Formula & Symmetry & System & Theory & Remark & Result \\
\hline
NbTaBi$_2$O$_8$ & C2, monoclinic & - & r2SCAN+D3(BJ) & - & direction-averaged optical dielectric constant 6.009; orientationally averaged refractive index in the long-wavelength limit 2.451 \\
AuNbZr$_2$ & P4/mmm, tetragonal & - & HSE & doubtful: it includes the strain energy of another functional's geometry & formation enthalpy -0.3 eV/atom \\
Al$_6$PAs$_5$ & C222, orthorhombic & - & r²SCAN & - & electron band mass 0.31 m0 \\
PtV$_3$Hf$_2$ & R$\bar{3}$m, rhombohedral & - & r2SCAN+D3(BJ) & - & density of states N(E) averaged over approximately E$_F$ ± 0.2 eV 0.763 states/eV per atom \\
TaTlK$_2$Se$_4$ & I$\bar{4}$2m, tetragonal & -2.4% equibiaxial strain in (001) & r²SCAN & - & lowest optical phonon frequency at Γ (imaginary shown as negative) 39.60 cm-1; direction-averaged optical dielectric constant 5.152; orientationally averaged refractive index in the long-wavelength limit 2.270; Δn (n$_e$ − n$_o$) 0.349 \\
orthorhombic PdSi & - & uniaxial ε_[001] = -3.6%, ε$_⊥$ = 0 & GGA-PBEsol & without LO-TO splitting & ω$_{max}$(Γ) 402 cm-1 \\
Pb$_2$SrBaO$_6$ & Imm2, orthorhombic & - & r²SCAN & - & electron band mass 0.43 m0 \\
TaB & Cmcm & +1.5% shear strain between [100] and [010] & r2SCAN-L & - & density of states N(E) averaged over approximately E$_F$ ± 0.2 eV 0.213 states/eV per atom; mean Fermi velocity ⟨v$_F$⟩ 6.387 10⁵ m/s; strain energy 1.895 meV atom⁻¹; shear component of the stress tensor 3.605 GPa \\
SnHgAg$_2$S$_2$TeSe & Cm, monoclinic & - & MACE-MPA-0+D3(BJ) (machine-learned potential) & - & transverse acoustic velocity v$_T$ in polycrystalline form 1.072 km s⁻¹; elastic Debye temperature θ$_D$ 120.3 K \\
AlInAu$_2$S$_2$Se$_2$ & C2, monoclinic & - & MVS & - & calculated electronic band gap 2.3 eV \\
OsSrK$_2$O$_6$ & Fm$\bar{3}$m, cubic & - & MN15-L & doubtful & reciprocal of the direction-averaged inverse hole effective mass 2.699 m0 \\
Cu$_2$SiSe$_3$ & Imm2, orthorhombic & at 2 gigapascals & r²SCAN & - & density of states N(E) averaged over approximately E$_F$ ± 0.2 eV 0.066 states/eV per atom \\
GaIn$_4$PSb$_4$ & R3m, rhombohedral & - & PET-MAD-S 1.6 (machine-learned potential) & without LO-TO splitting & ω$_{max}$(Γ) 300 cm-1 \\
KCs$_4$F$_5$ & I4, tetragonal & - & GGA-PBEsol & doubtful & reciprocal of the direction-averaged inverse hole effective mass 1.906 m0 \\
As$_2$S$_5$ & Fdd2, orthorhombic & - & HSE & - & calculated minimum direct band gap 3.213 eV; reciprocal of the direction-averaged inverse hole effective mass 0.812 m0 \\
Zr$_2$HfB$_6$ & P6/mmm, hexagonal & - & optB86b-vdW & - & density of states N(E) averaged over approximately E$_F$ ± 0.2 eV 0.099 states/eV per atom \\
C40 TaGe$_2$ & - & [0001]–[1$\bar{1}$00] shear strain: +1.5% & MACE-MPA-0 (machine-learned potential) & without LO-TO splitting & ω$_{max}$(Γ) 238 cm-1 \\
MoTiZrN$_3$ & P312, trigonal & - & PET-OMat-S (machine-learned potential) & without LO-TO splitting & ω$_{max}$(Γ) 554 cm-1 \\
Ni$_2$MnSc & P4/mmm, tetragonal & - & PBEsol+DMFT & - & maximum PM-phase persistent d-shell moment 3.484 μ_B; largest instantaneous d-shell moment m$_{inst}$ 3.640 μ_B \\
SiC & Ama2, orthorhombic & - & HSE & - & density of states N(E) averaged over approximately E$_F$ ± 0.4 eV 0.134 states/eV per atom \\
B$_2$Al$_2$PSb$_2$As & C2, monoclinic & - & HSE & - & volumetric mass density 4.463 g/cm³; nearest-neighbor distance averaged over all atoms 2.209 Å; unit-cell parameter a 7.517 Å; lattice constant b 11.13 Å; c 5.314 Å; interaxial angle β in the conventional cell 134.6 degrees \\
Pt$_4$Ge$_4$TeS$_3$ & R3, rhombohedral & - & r²SCAN & - & formation enthalpy -0.6 eV/atom \\
TiV$_2$O$_5$ & Cmcm, orthorhombic & - & HSE & - & calculated electronic band gap 1.7 eV \\
MgZrN2 & R-3m & +1% biaxial strain in the (0001) plane & r²SCAN & - & unit-cell parameter a 3.245 Å; c 15.31 Å; volumetric mass density 5.123 g/cm³; nearest-neighbor distance averaged over all atoms 2.250 Å; shortest Mg nearest-neighbour distance 2.301 Å; maximum distance from Mg to its first-shell neighbors 2.301 Å \\